First-principles data

r2SCAN meta-GGA predicts that Cu on Zr's site in amorphous ZrO2 (mean over sites, Fermi level at the valence band's top, against fcc Cu and ω-Zr) (remark: the same calculation in HSE06 failed its lab check; a learned potential made the glass) has a formation energy (charge 0) of 11.09 eV, a formation energy (charge -1) of 11.47 eV, a formation energy (charge -2) of 12.66 eV and a formation energy (charge -3) of 15.33 eV. r2SCAN+rVV10 predicts that 54.8PbO-18.3Bi$_{2}$O$_{3}$-9.1Al$_{2}$O$_{3}$-17.8SiO$_{2}$ glass (mol%) (remark: a learned potential made the glass) has a Cahill-Pohl minimum thermal conductivity at 300 K of 0.46 W/(m K), a Cahill-Pohl minimum thermal conductivity at high temperature of 0.47 W/(m K), a longitudinal speed of sound of 2.75 km/s and a transverse speed of sound of 1.48 km/s. r2SCAN+rVV10 gives (Ta$_{2}$O$_{5}$)$_{0.459}$(La$_{2}$O$_{3}$)$_{0.275}$(Nb$_{2}$O$_{5}$)$_{0.101}$(TiO$_{2}$)$_{0.165}$ glass (remark: a learned potential made the glass; this method failed its lab check; its conductivities tend to be low) a Allen-Feldman thermal conductivity (600 K) of 0.806 W/(m K). HSE06 hybrid DFT gives O vacancy in amorphous ZnSnO3 (mean over sites, Fermi level at the valence band's top, against O2 molecules) (remark: this method failed its lab check; a learned potential made the glass; only 3 of 6 sites gave a value; the carrier often lies away from the defect) a formation energy (charge -2) of 9.63 eV.